Calculated properties

| Formula | Space group | Case | Functional | Remark | Result |
|---|---|---|---|---|---|
| 4H-silicon carbide | - | point defect Cl_C, 4H, q = +3, C site (4 × Si at 1.89 Å) | r2SCAN | such values missed their lab check | initial-state C 1s core-level binding energy shift relative to the pristine crystal, averaged over 7 atoms at 3.1 Å from the defect center (lower value of 2 inequivalent site types at that distance) 1.36 eV; carbon 1s initial-state chemical shift in binding energy, referenced to the perfect lattice and averaged over the 2 atoms in the higher-valued of 2 distinct sets lying 3.1 Å from the centre of the defect 1.39 eV; initial-state C 1s core-level shift (CLS) in binding energy vs. pristine bulk, mean over 3 atoms 3.2 Å from the defect centre 1.39 eV |
| C (carbon) | Fd3̄m | point defect Ru_C, charge state 0 | r2SCAN | such values missed their lab check | initial-state C 1s core-level shift (CLS) in binding energy vs. pristine bulk, mean over 4 atoms 1.8 Å from the defect centre -0.94 eV; initial-state C 1s core-level shift (CLS) in binding energy vs. pristine bulk, mean over 11 atoms 2.6 Å from the defect centre -0.02 eV; initial-state C 1s core-level shift (CLS) in binding energy vs. pristine bulk, mean over 4 atoms 3.0 Å from the defect centre 0.11 eV |